DFT results

orthorhombic YLuCu₂C₂ in Fmmm | vdW-DF (remark: doubtful: it includes the strain energy of another functional's geometry) | E_mix (ref. YCuC and LuCuC, both P42/mmc) 1.355 meV per atom